Computed values

Crystal & Symmetry & Theory & Net moment [μB per atom] \\
\hline
Ca2ZnSn3 & P63/mmc & r2SCAN & 0.00 \\
Pb$_3$O(BO$_3$)F & No. 57 & r2SCAN+rVV10 & 0.00 \\